{"formula": "(SOCl2)2(Cl2)", "sg": "C2/m", "xc": "r²SCAN", "volume [A^3/atom]": 28.9}
{"formula": "Hg₂As₂O₃", "sg": "I2₁3", "xc": "HSE06+D3", "volume [A^3/atom]": 21.4}